| Formula | System | Theory | Remark | Result |
|---|---|---|---|---|
| N dangling bond backed by two Si in which Se replaces the N, close to the interface of Si3N4 and the polar faces of GaN | 5.4 Å into the amorphous Si3N4 from interface 1, the Ga face, (0001), of GaN against Si3N4 | HSE06 hybrid DFT | one site in one model; a metastable level; this method missed its lab check | E(+1/0) − EV, with EV of GaN 1.12 eV |
| N vacancy close to the GaN(0001)/Al2O3 interface | 0.9 Å into the GaN from interface 2, the N face, (000-1), of GaN against Al2O3 | HISS | one site in one model; one charge is only metastable; includes a wider rearrangement of the stack; the same calculation in HSE06 missed its lab check | E(+1/0) − EV, with EV of GaN 4.30 eV |
| interstitial H in the near-interface region of a pseudomorphic Al0.5Ga0.5N/GaN(0001) heterostructure | 2.7 Å into the GaN from interface 1, the Ga face, (0001), of GaN against Al0.5Ga0.5N, bonded to 1 N at charge +1, bonded to 3 Ga at charge -1 | r2SCAN meta-GGA | one site in one model; its depth differs with its charge; the same calculation in HSE06 missed its lab check | E(+1/-1) − EV, with EV of GaN 2.28 eV |
| N_O near the interface of the SiO2-capped polar faces of GaN | 1.2 Å into the amorphous SiO2 from interface 2, the N face, (000-1), of GaN against SiO2, at a site bonded to 2 Si | HSE06 hybrid DFT | one site in one model; includes a wider rearrangement of the stack; not converged with the cell's size; this method missed its lab check | E(+2/+1) − EV, with EV of GaN 0.47 eV; trap depth below the GaN conduction band edge, +2/+1 transition 2.74 eV; trap energy ET − EV for the +2/+1 transition, with respect to the a-SiO2 valence band 1.52 eV; trap depth below the conduction band of amorphous SiO2, +2/+1 transition 5.95 eV; E(+1/-1) − EV, with EV of GaN 2.19 eV; trap depth below the GaN conduction band edge, +1/-1 transition 1.02 eV |
| O vacancy with added H near the HfO2/GaN(0001) interface | 0.8 Å into the amorphous HfO2 from interface 1, the Ga face, (0001), of GaN against HfO2 | HISS | one site in one model; a metastable level in HSE06; includes a wider rearrangement of the stack; the same calculation in HSE06 missed its lab check | E(0/-1) − EV, with EV of GaN 3.15 eV |